Relaxed structures from a DFT study of the aqueous cleavage of the Si-O bond of Si(OSiH3)2(O⁻)-OSiH3 (a cluster model of SiO2 in an alkali) by HF2⁻; 3 further explicit waters

They can include metastable forms and fragments. Learned potentials proposed many of the starting structures.

The reactants' complex (2 F, 16 H, 7 O and 4 Si atoms, charge -2, singlet), relaxed in B3LYP-D4 in a continuum of water:
29
pbc="F F F"
O 0.046 0.96 2.113
Si -0.048 1.123 0.516
O -1.294 0.266 -0.126
Si -2.912 -0.008 0.095
O -0.289 2.699 0.195
Si -0.688 3.842 -0.92
O 1.295 0.599 -0.226
Si 2.333 0.639 -1.5
F 0.896 -3.267 -0.386
F 0.627 -1.242 3.034
O -0.855 -2.945 1.579
O 2.536 -2.189 1.387
O -0.225 -1.676 -2.088
H -3.273 -1.207 -0.692
H -3.2 -0.229 1.532
H -3.68 1.164 -0.388
H 0.422 3.997 -1.892
H -0.913 5.119 -0.206
H -1.921 3.441 -1.639
H 1.622 1.063 -2.73
H 2.92 -0.706 -1.686
H 3.413 1.612 -1.207
H 0.29 0.038 2.513
H -0.235 -3.098 0.821
H -0.362 -2.315 2.157
H 1.883 -1.818 2.027
H 1.968 -2.597 0.684
H -0.583 -0.971 -1.523
H 0.226 -2.293 -1.444

The products' complex (2 F, 16 H, 7 O and 4 Si atoms, charge -2, singlet), relaxed in B3LYP-D4 in a continuum of water:
29
pbc="F F F"
O 0.136 -0.581 0.962
Si 0.932 -1.708 0.206
O 2.211 -1.18 -0.661
Si 2.956 0.083 -1.403
O 0.011 -2.629 -0.779
Si -0.546 -2.898 -2.301
O -1.708 0.645 -0.294
Si -1.187 1.253 -1.733
F 1.574 -2.773 1.249
F -0.829 2.157 3.588
O 1.106 1.849 1.808
O -0.882 -0.491 3.498
O -2.649 2.414 1.725
H 2.904 -0.116 -2.871
H 2.289 1.359 -1.055
H 4.371 0.123 -0.962
H -1.814 -2.159 -2.51
H 0.454 -2.451 -3.301
H -0.791 -4.351 -2.454
H -0.195 0.335 -2.355
H -0.545 2.584 -1.574
H -2.359 1.391 -2.632
H 0.844 0.966 1.456
H -0.994 0.14 0.245
H 0.416 2.028 2.497
H -0.887 0.496 3.599
H -0.507 -0.621 2.594
H -2.347 1.81 1.017
H -1.962 2.328 2.441

An intermediate (2 F, 16 H, 7 O and 4 Si atoms, charge -2, singlet), relaxed in B3LYP-D4 in a continuum of water:
29
pbc="F F F"
O 0.976 -0.709 -0.335
Si -0.655 -0.538 -0.005
O -0.318 -0.479 1.726
Si 1.009 -0.628 2.653
O -1.656 -1.869 0.195
Si -2.119 -2.643 1.57
O -1.359 0.985 0.042
Si -1.545 2.019 1.307
F -1.013 -0.593 -1.717
F 2.061 1.737 -3.111
O -0.564 1.643 -3.292
O 2.243 1.868 -0.486
O 2.02 -0.826 -2.884
H 2.006 0.449 2.407
H 1.697 -1.935 2.469
H 0.588 -0.536 4.077
H -0.982 -3.26 2.297
H -2.871 -1.76 2.496
H -3.03 -3.736 1.141
H -2.184 3.239 0.748
H -2.441 1.477 2.358
H -0.258 2.424 1.923
H 2.059 0.165 -3.035
H -0.771 0.874 -2.725
H 0.425 1.718 -3.241
H 1.844 1.005 -0.257
H 2.196 1.878 -1.478
H 1.235 -0.812 -1.282
H 1.409 -1.158 -3.559
